Sr2IrCuN2 in Pmmm / WC (remark: doubtful: it includes the strain energy of another functional's geometry) / formation energy -0.57 eV atom⁻¹
TiVGe in Ima2 / MACE-MPA-0 (machine-learned potential) / compression modulus 143 GPa